{"formula": "tetragonal Mg-La-Y compound MgLa2Y", "sg": "P4mm, no. 99", "case": "ε_biax = +0.8% in the (001) plane", "xc": "DFT-HSE06", "volume per atom [Å³ per atom]": 34}
{"formula": "orthorhombic Al", "sg": "Cmcm, no. 63", "xc": "DFT (LDA)", "average DOS within approximately ±0.2 eV of the Fermi level [states/eV per atom]": 0.396, "average band velocity magnitude at EF [10⁵ m/s]": 12.96}